Simulation summary

Crystal, Space group, Case, Theory, Result
Nb2Sn3Pb, Fdd2, -, DFT (r2SCAN), polycrystalline shear wave velocity 2.271 km s⁻¹; Debye temperature (elastic) 265.7 K
YScTa2O8, P2, "point defect H_i⁰, cell size N_atoms = 24", DFT (PBEsol), net spin magnetisation per cell 1 Bohr magnetons; maximum spin magnetic moment on a single atom 0.139 Bohr magnetons